Calculated properties

formula  space group  system  functional  remark  ν at 50% cumulative κL [THz]  phonon MFP Λ at κ_cum/κL = 50% [nm]
bixbyite In2O3  Ia-3  La on In's site, C2-symmetric In site, charge +2, no free-carrier scattering, 1e20 defects/cm³, 300 K, relaxation-time approximation  PBEsol (partly with r2SCAN force constants) + T-matrix and Boltzmann transport  the same calculation in r2SCAN missed its lab check on dopants that give free carriers; the defect's scattering is probably a little low; rough, as an atom is too loosely held to be harmonic  1.5  66